Zr7Al6C11 in R-3m, no. 166 / r2SCAN, with independent particles / film k at 248 nm 1.62 / film n at 248 nm 2.76
Sr2BiF2 in I4/mmm, no. 139 / r2SCAN+rVV10, for the best-conducting or the mean polarisation / energy of the first plasmon for the polarisation of highest conductivity or averaged over polarisations 2.59 eV
CaNd3Sc4Te8 in R3m, no. 160 / r²SCAN / hyperbolic bandwidth 0.00 eV / C* value in CIELAB colour space 12 / CIE L* 53 / redness (a*) 10 / b* (yellowness/blueness) -6 / lowest principal plasma energy 1.08 eV
Li4Bi3 in Pmmm / vdW-DF3-opt2 / formation energy from the elements -0.42 eV/atom
SnGeTe2 in P21/m, (011) surface / r²SCAN / γ_surf 0.19 J m⁻²
sodium cuprate(III) (NaCuO2) in Cmcm, no. 63 / r2SCAN+U / modulus of elasticity in shear 31 GPa / Young's modulus (Y) 81 GPa
AuSbSe in Pca21, no. 29 / r2SCAN+D4 / magnetization M 0.00 Bohr magnetons per atom
MgCdO2 in R-3m / G₀W₀@r2SCAN (with r2SCAN's spin-orbit coupling added) / calculated direct QP gap (G₀W₀+SOC) 3.95 eV / calculated difference between the direct and fundamental band gaps (G0W0+SOC) 0.55 eV
ScSbTe3 in R3m, no. 160, temperature: 300, bands: hse06, carriers: holes, doping: 19 / strained cells' stresses (r2SCAN) / longitudinal modulus used as AMSET input 47 GPa
K2AgAu in Pmma / r2SCAN+rVV10 / intermediate-to-maximum principal plasma frequency ratio 0.86 / solar absorptance of a flat surface 64 % / visible light transmittance of a film 10 nm thick 49 % / Q_LSP (−ε′/ε″) at 633 nm 0.00 / reflectance R at λ = 633 nm 34 % / ΔR between polarizations at 633 nm 33 points
Bi2O2(SO4) in C2/c, no. 15, (111) facet / r²SCAN / γ_surf 0.46 J m⁻²
K3TaNb2B6O18(010) slab in Pmn21, no. 31, a different cut / r²SCAN / γ_surf 0.54 J m⁻²